β-(InxGa1−x)2O3 (x = 0.125)/β-Ga2O3 interface on a (010) β-Al0.25Ga1.75O3 substrate / a dielectric-dependent hybrid + spin-orbit coupling (remark: this method failed a lab check: barrier for holes) / hole barrier from the first layer into the second -0.0127 eV
CdxZn1−xO (x = 0.25)/CdxZn1−xO (x = 0.0625) interface on a (0001) ZnO substrate / HSE06 + spin-orbit coupling (remark: this method failed a lab check: barrier for holes) / hole barrier from the first layer into the second 0.0302 eV